Compound	Symmetry	Method	ΔH_f [eV per atom]
tetragonal Mo2TaTi	P4mm	DFT-PBEsol	-0.09